Simulation summary

According to RPBE on r2SCAN geometries, amorphous WSi2 with one added Li atom (optimized from starting points in the largest free-volume pockets, avg. over sites) (remark: not checked against measurements; a learned potential made the glass) has a solution energy relative to bulk Li of -0.41 eV.

According to r²SCAN, Ag on Al's site in ScAl [Pm-3m] (remark: not checked against measurements) has a heat of solution of silver (references: bulk Ag and bulk Al) of 0.43 eV.

According to optB86b-vdW on r2SCAN geometries, a Sb substitutional in rhenium [No. 194] (remark: not checked against measurements) has a solution energy of Sb relative to bulk Sb of 1.60 eV.

According to PBE0-D3(BJ) on r2SCAN+rVV10 geometries, one triplet O2 molecule in amorphous TiSi2O6 network (site of lowest insertion energy in one supercell, nearest atom of the unperturbed glass 3.09 Å from its center, tightest contact O–O 3.04 Å) (remark: not checked against measurements; a learned potential made the glass; the search can miss sites where the gas takes an electron or reacts) has an insertion energy (from the gas phase, negative when bound) of -0.25 eV.

According to optB86b-vdW on r2SCAN geometries, Ta on Si's site in TiSi [Pnma] (rich limits set by the pure elements or spontaneous vacancies, ignoring other compounds) (remark: not checked against measurements) has a solution energy of Ta under Ti-rich conditions, relative to bulk Ta of 1.82 eV and a solution energy of Ta under Si-rich conditions, relative to bulk Ta of 3.36 eV.

At the r2SCAN+rVV10 on rescaled r2SCAN geometries level, one Br atom captured by the Si monovacancy in dinickel silicide [No. 62] (Br uptake from HBr with H2 evolution, at a site bordered by 10 Ni, counting the cost of creating the vacancy by moving one Si to its elemental phase) (remark: not checked against measurements) shows an E_sol (no ZPE) of 4.91 eV and a dissolution energy with r2SCAN zero-point correction of 4.91 eV.

At the RPBE on rescaled r2SCAN geometries level, a Cl interstitial defect in ditungsten carbide [No. 162] (most favorable position, Cl surrounded by 8 C and 6 W atoms, supplied by HCl decomposition with H2 evolution) (remark: not checked against measurements) shows an E_sol (no ZPE) of 6.70 eV and a dissolution energy with r2SCAN zero-point correction of 6.70 eV.

At the optB86b-vdW on r2SCAN geometries level, Cu on the Zr site in zirconium disilicide [No. 63] (Δμi ≤ 0 and vacancy E_f ≥ 0 as the only bounds on the rich limits, no limits from other compounds) (remark: not checked against measurements) shows a solution energy of Cu under Zr-rich conditions, relative to bulk Cu of 3.61 eV and a solution energy of Cu under Si-rich conditions, relative to bulk Cu of 1.60 eV.

At the PBE0-D3(BJ) on r2SCAN+rVV10 geometries level, one He atom in borosilicate glass with an atomic ratio B:Si = 4:15 (modeled as Si30B8O72) (min.-energy site, 1 cell, d(center–nearest atom) = 3.09 Å in pristine glass, min. contact d(He···O) = 3.10 Å) (remark: not checked against measurements; the glass is a bond-switching model) shows an insertion energy (from the gas phase, negative when bound) of -0.05 eV.

At the PBEsol on r2SCAN geometries level, amorphous InGaZnO4 with one added Ir atom (q = +3, midgap Fermi level, mean over the most stable site in each supercell) (remark: not checked against measurements; a learned potential made the glass; charge or spin leaves the guest in some cells) shows a solution energy relative to bulk Ir of 0.14 eV and an incorporation energy relative to an isolated Ir atom of -8.23 eV.

According to PBEsol on r2SCAN geometries, Sb on the N site in tantalum nitride [No. 187] (remark: not checked against measurements) has a heat of solution of antimony (references: bulk Sb, N2) of 11.05 eV.

At the r²SCAN level, Os on the Nb site in niobium nitride [No. 187] (remark: not checked against measurements) shows a heat of solution of osmium (references: bulk Os and bulk Nb) of 4.67 eV.

According to optB86b-vdW on r2SCAN geometries, Zn on B's site in TiB2 [P6/mmm] (remark: not checked against measurements; may not be converged with the cell's size) has a heat of solution of zinc (references: bulk Zn and bulk B) of 4.11 eV.

According to optB86b-vdW on r2SCAN geometries, Hf on the Si site in titanium silicon carbide [No. 194] (remark: not checked against measurements) has a heat of solution of hafnium (references: bulk Hf and bulk Si) of 1.63 eV.

According to PBEsol on rescaled r2SCAN geometries, interstitial N in Ta [Im-3m] (most stable site, N next to 6 Ta, N taken from NH3 with release of H2) (remark: the same calculation in r2SCAN missed its lab check on heats of solution) has an E_sol (no ZPE) of -1.54 eV and a dissolution energy with r2SCAN zero-point correction of -1.94 eV.

At the RPBE on r2SCAN geometries level, Be on the Si site in titanium disilicide [No. 63] (lowest of the nonequivalent sites, elemental-reference or zero-vacancy-energy bounds for the rich limits, equilibrium with other compounds disregarded) (remark: not checked against measurements) shows a solution energy of Be under Ti-rich conditions, relative to bulk Be of -0.78 eV and a solution energy of Be under Si-rich conditions, relative to bulk Be of -0.09 eV.

According to RPBE on rescaled r2SCAN geometries, one O atom captured by the C monovacancy in vanadium carbide [No. 225] (O uptake from H2O with H2 evolution, at a site bordered by 6 V, counting the cost of creating the vacancy by moving one C to its elemental phase) (remark: not checked against measurements; run without spin, though r2SCAN would give the crystal moments) has an E_sol (no ZPE) of -0.40 eV and a dissolution energy with r2SCAN zero-point correction of -0.63 eV.

At the r²SCAN level, Ga on the Hf site in hafnium nitride [No. 225] (remark: not checked against measurements) shows a heat of solution of gallium (references: bulk Ga and bulk Hf) of 4.35 eV.

According to r2SCAN+rVV10, one H2 molecule in amorphous Y2Si2O7 (at one cell's lowest site, centred 2.5 Å from the nearest atom of the undisturbed glass, closest contact H to O 2.17 Å) (remark: not checked against measurements; a learned potential made the glass) has an insertion energy (from the gas phase, negative when bound) of -0.22 eV and a zero-point vibrational energy (ZPVE) correction to the solution energy of 0.16 eV.

According to PBEsol on r2SCAN geometries, interstitial Co in a bond-switching model of normal-density amorphous SiO2 (q = +2, midgap Fermi level, mean over the most stable site in each supercell) (remark: not checked against measurements; the glass is a bond-switching model) has a solution energy relative to bulk Co of 4.94 eV and an incorporation energy relative to an isolated Co atom of -0.88 eV.

At the RPBE on r2SCAN geometries level, In on the vanadium site in vanadium nitride [No. 187] (Δμi ≤ 0 and vacancy E_f ≥ 0 as the only bounds on the rich limits, no limits from other compounds) (remark: not checked against measurements; a structure wasn't relaxed in its final electronic state) shows a solution energy of In under V-rich conditions, relative to bulk In of 6.62 eV and a solution energy of In under N-rich conditions, relative to bulk In of 4.68 eV.

At the r2SCAN+rVV10 on r2SCAN geometries level, an extra Zr atom in amorphous Si3N4 (charge +2, Fermi level at mid-gap, mean over cells' lowest sites) (remark: not checked against measurements; a learned potential made the glass; the guest binds to a flaw of the glass in some cells) shows a solution energy relative to bulk Zr of 0.08 eV and an incorporation energy relative to an isolated Zr atom of -5.88 eV.

At the r²SCAN level, Ga on the Ti site in AlTi2C [No. 194] (remark: not checked against measurements) shows a heat of solution of gallium (references: bulk Ga and bulk Ti) of 3.05 eV.

According to RPBE on r2SCAN geometries, La on the Al site in Al3Ru2 [No. 139] (most favorable crystallographically distinct site) (remark: not checked against measurements) has a heat of solution of lanthanum (references: bulk La and bulk Al) of 3.09 eV.

At the HSE06 on r2SCAN geometries level, an extra Y atom in organosilicate glass (SiCOH) with one methyl group to three Si (q = +2, midgap Fermi level, mean over the most stable site in each supercell) (remark: not checked against measurements; the glass is a bond-switching model) shows an incorporation energy relative to an isolated Y atom of -3.81 eV.

According to r2SCAN+rVV10 on r2SCAN geometries, amorphous Si3N4 with one added Pd atom (q = -1, midgap Fermi level, mean over the most stable site in each supercell) (remark: not checked against measurements; a learned potential made the glass; the guest binds to a flaw of the glass in some cells; charge or spin leaves the guest in some cells; the glass settled further in some cells) has a solution energy relative to bulk Pd of 1.58 eV and an incorporation energy relative to an isolated Pd atom of -2.86 eV.

At the HSE06 on r2SCAN geometries level, amorphous La2Si2O7 with one added Rh atom (q = +2, midgap Fermi level, mean over the most stable site in each supercell) (remark: not checked against measurements; a learned potential made the glass; the glass settled further in some cells) shows an incorporation energy relative to an isolated Rh atom of -2.45 eV.

According to r2SCAN+rVV10 on r2SCAN geometries, amorphous Nb2O5 with one added Zn atom (q = +2, midgap Fermi level, mean over the most stable site in each supercell) (remark: not checked against measurements; a learned potential made the glass) has a solution energy relative to bulk Zn of -2.74 eV and an incorporation energy relative to an isolated Zn atom of -4.42 eV.

At the PBEsol on r2SCAN geometries level, Bi on the Ti site in titanium carbide [No. 225] (remark: not checked against measurements) shows a heat of solution of bismuth (references: bulk Bi and bulk Ti) of 9.54 eV.

According to PBEsol on r2SCAN geometries, Rh on Ta's site in Ta4N5 [I4/m] (rich limits set by the pure elements or spontaneous vacancies, ignoring other compounds) (remark: not checked against measurements) has a solution energy of Rh under Ta-rich conditions, relative to bulk Rh of 4.96 eV and a solution energy of Rh under N-rich conditions, relative to bulk Rh of 2.13 eV.

According to PBEsol on rescaled r2SCAN geometries, one B atom captured by the Ti monovacancy in pentatitanium trisilicide [No. 193] (the lowest of the inequivalent Ti sites, B next to 1 Si and 8 Ti, one Si atom moved from its own site to a site of Ti, including the vacancy's formation, B taken from B2H6 with release of H2, removed Ti referred to the pure element) (remark: not checked against measurements; a site further from the vacancy may bind it more) has an E_sol (no ZPE) of 2.66 eV and a dissolution energy with r2SCAN zero-point correction of 2.30 eV.

At the RPBE on r2SCAN geometries level, La on Nb's site in NbB2 [P6/mmm] (remark: not checked against measurements) shows a heat of solution of lanthanum (references: bulk La and bulk Nb) of 3.68 eV.